formula & space group & functional & result \\
\hline
Na2Ag2GeO4 & Pban & HSE06 & calculated min. direct gap 2.10 eV \\
TaOsSb (tantalum osmium antimonide) & F$\bar{4}$3m, cubic & r²SCAN & ρ 13.78 g cm⁻³; E$_{coh}$ 6.55 eV/atom \\